First-principles data

We ran r2SCAN meta-GGA on ScAl3O6 (space group Cm) (+3.6% biaxial strain in the (100) plane, other dimensions held) and found that its calculated VBM–CBM gap is 4.53 eV. We ran WC on lanthanum yttrium cobalt phosphide (LaYCo4P4) (space group C2/m) (spins ferromagnetic) and found that its calculated VBM–CBM gap is 0.00 eV.